Calculated properties

Calculations on Se1 Ti3 [Pm3̄n] with LDA+SOC (remark: doubtful: it includes the strain energy of another functional's geometry) yield a formation energy of -0.49 eV/atom.
With mBEEF, we obtain for Si1 Ti2 [I4/mcm] a formation energy of -0.66 eV/atom.